Calculated properties

MgHfIrTl (F-43m, no. 216); WC; hole mass (harmonic mean over directions): 0.465 m_e
Ta2WO8 (Cm); r2SCAN meta-GGA; hole mass (harmonic mean over directions): 2.488 m_e
HfSnS4 (C2/c, no. 15); DFT-LDA; hole mass (harmonic mean over directions): 0.824 m_e
Ca4BiTe2Br (I4/mmm, no. 139); r2SCAN meta-GGA; hole mass (harmonic mean over directions): 0.506 m_e
Na8Se3S (Pm-3m, no. 221); r2SCAN meta-GGA (remark: doubtful); hole mass (harmonic mean over directions): 0.937 m_e
Ba2SrS3 (Immm); DFT (PBEsol); hole mass (harmonic mean over directions): 0.537 m_e; shear modulus (Hill average): 28.06 GPa; Young's modulus (Hill average): 70.52 GPa; Poisson's ratio (Hill average): 0.256; longitudinal speed of sound in a polycrystal: 4.511 km/s
Rb3I2Cl (Cmcm); r2SCAN meta-GGA; hole mass (harmonic mean over directions): 1.471 m_e; highest zone-centre vibration of the computed cell: 104.8 cm⁻¹; energy of mixing from RbI and RbCl in the P63/mmc structure: 21.00 meV/atom
InNbS4 (P2/c); HLE17; hole mass (harmonic mean over directions): 0.641 m_e
NaLaOsH6 (F-43m, no. 216); PBEsol+D3(BJ); hole mass (harmonic mean over directions): 2.225 m_e; shear modulus (Hill average): 37.61 GPa; Young's modulus (Hill average): 95.52 GPa; elastic constant C11: 120.2 GPa; elastic constant C12: 43.74 GPa
Ba2La2Cu2S4TeSe (Amm2, no. 38); DFT (PBEsol) (remark: doubtful); hole mass (harmonic mean over directions): 0.656 m_e
NaCa2CsCl6 (R3); LMBJ (remark: doubtful); hole mass (harmonic mean over directions): 3.539 m_e
Hg2Zn3Se5 (R3m, no. 160); r2SCAN meta-GGA (remark: doubtful: the gap is so narrow that the bands may be inverted); hole mass (harmonic mean over directions): 0.109 m_e